Computed values

- amorphous InGaZnO_x (In/Ga/Zn molar ratio 1/3/2), Zn atom (bonded to 4 O at 1.94 to 2.05 Å), pristine, quenched model 3: LAK on r2SCAN geometries (remark: such values missed their lab check; a learned potential made the glass) ⁶⁷Zn quadrupole coupling constant (C_Q) 14.2 MHz